Simulation summary

With transition-state theory on ωB97M-V//r²SCAN+rVV10, we obtain for the reaction Ru(CO)3(tmm·H)* + H2 → Ru(CO)2(tmm·H)(H2)* + CO on O-Ru(CO)₃(tmm·H)* on amorphous SiO₂ (4.1 OH nm⁻²) formed by chemisorption of Ru(tmm)(CO)₃ at a surface O-H site (1.45 nm² cell, gas at 10 Pa) (remark: not checked against measurements; a lower path may exist; one patch of a glass that a learned potential made; the ligand could probably leave far faster unaided; the slab has a lower form; with estimated vibrations) a log10 of the forward rate constant from the adsorbed state (s⁻¹) at 250 °C of -1.8.
Calculations on the reaction RuO4 → RuO4* (in which the surface's Si-N bond parts) at a full inhibitor layer of butanoic acid (bound by nPrCOOH + NH2* → C4H7O2* + NH3; 4.3 per nm²), less one molecule per cell, on non-crystalline Si₃N₄ with 4.3 surface NH₂ and 4.3 surface NH per square nanometer (1.16 nm² cell, gas at 10 Pa) with transition-state theory on optB88-vdW//r²SCAN+rVV10 (remark: not checked against measurements; from a constrained structure, not a true saddle; its edge-sharing tetrahedra may be unusually reactive; one patch of a glass that a learned potential made; other bonds change too; the slab has a lower form; with estimated vibrations) yield a log10 of the forward rate constant from the adsorbed state (s⁻¹) at 250 °C of -32.2.
With transition-state theory on HSE06-D3(BJ)//r²SCAN+rVV10, we obtain for the reaction [C6H5S]* + HfCp(NMe2)3 → NMe2* + [C6H5S]Hf(C5H5)(NMe2)2 (HfCp(NMe2)3 = (cyclopentadienyl)tris(dimethylamido)hafnium) at a full inhibitor layer of benzenethiol (bound by PhSH + OH* → C6H5S* + H2O; 4.2 per nm²) on amorphous HfO2 with 6.7 OH per nm² (1.19 nm² cell, gas at 10 Pa) (remark: not checked against measurements; a higher saddle may lie on the way; from a constrained structure, not a true saddle; one patch of a glass that a learned potential made; with estimated vibrations) a log10 of the forward rate constant from the adsorbed state (s⁻¹) at 250 °C of -24.3.